crystal  space group  case  theory  remark  activation energy for net-transport (not tracer) diffusion of Rh along the a axis at 300 °C [eV]  base-10 logarithm of the net-transport diffusion coefficient of rhodium along [100], as distinct from its tracer value, in cm²/s at 100 °C  base-10 logarithm of the net-transport diffusion coefficient of rhodium along [100], as distinct from its tracer value, in cm²/s at 300 °C  base-10 logarithm of the net-transport diffusion coefficient of rhodium along [100], as distinct from its tracer value, in cm²/s at 400 °C  Arrhenius prefactor of the a-axis net-transport (non-tracer) diffusivity of Rh [cm²/s]  V_a of D_Rh parallel to the a-axis (net-transport diffusivity, not tracer) [atomic volumes]
Rh2Si  No. 62  off-stoichiometric, +0.2 at.% Si  r²SCAN + transition-state theory with r²SCAN vibrations  this method missed its lab check on diffusion in compounds; a lower path may exist  1.59  -26.2  -18.7  -16.6  2e-05  0.84